Computed values

According to evGW@r2SCAN, the sodium scandium chromium selenide Na2ScCrSe4 [P2/m] has a calculated largest energy gap near the Fermi level of 2.500 eV and a calculated E<sub>LUMO</sub> − E<sub>HOMO</sub> of 2.500 eV.
At the r2SCAN meta-GGA level, a neutral vacancy on the scandium sublattice (V<sub>Sc</sub>) in hexagonal ScRuGa [#189] (27 atoms/cell) shows an electronic DOS in a window of about ±0.4 eV centered on the Fermi energy of 0.527 states/eV per atom.
According to MEAM (force field), L12 Pd<sub>3</sub>Cu (remark: without LO-TO splitting) has a highest phonon wavenumber at q = 0 (without LO–TO splitting) of 210 cm-1.
At the HSE06 hybrid DFT level, monoclinic Y<sub>3</sub>FeAg(010) [#11] (5.7 Å thin film) shows a calculated bandgap energy of 0.00 eV.